Computed values

Rb2AgTaS4 (Fddd), (010) surface, 16.9 Å film | DFT-LDA | calculated electronic band gap 1.76 eV
InGa3N3As (Cm) | MACE-MPA-0 (machine-learned potential) | Hill shear modulus 38.81 GPa | E_Hill 102.4 GPa | isotropic Poisson ratio (VRH) 0.319 | Vickers hardness (empirical model) 5.860 GPa | polycrystalline longitudinal sound velocity 4.968 km/s | vt (polycrystal) 2.562 km/s
LuSn₂Zn (P4/nmm, No. 129), (1 0 0) facet, 8.5 Å film | HSE | D(E) averaged from about 0.2 eV below to about 0.2 eV above EF 0.386 states/eV per atom
Ta2NiAl3 (R-3m), Au substituting for Ni, 1 in 4 | TASK | D(E) averaged from about 0.4 eV below to about 0.4 eV above EF 0.404 states/eV per atom
F₆MnSr (R3̄m, No. 166), (112̄0) facet, 7.1 Å film | GGA-PBEsol | γ_surf 0.15 J/m2
CoSiZr (P2₁/m, No. 11), Al_Si (next to 3 Co and 6 Zr), 1 in 12 | r²SCAN | energy of substitution 1.47 eV
calcium subnitride (R3̄m, No. 166), P_N, 1 in 16 | r²SCAN | energy of substitution 0.45 eV
Cs₄O₄Ru (I4/m, No. 87), (1 0 0) facet, 17.0 Å film | HSE (remark: not the ground state) | IP 2.36 eV
GaRhZr₄ (I422, No. 97) | GGA-PBEsol (remark: without LO-TO splitting) | highest optical phonon frequency at Γ 249 1/cm
IrPTe (Pbca, No. 61) | GGA-PBEsol | ΔEf -0.52 eV/atom
ordered PdIn₀.₇₅Al₀.₂₅ (R3, No. 146), neutral Pd_Al, 32-atom cell, from the pure elements | HSE (remark: doubtful: it includes the strain energy of another functional's geometry) | energy of formation 1.56 eV
CuPd₂Sn (P4/mmm, No. 123) | HSEsol | D(E) averaged from about 0.4 eV below to about 0.4 eV above EF 0.392 states/eV per atom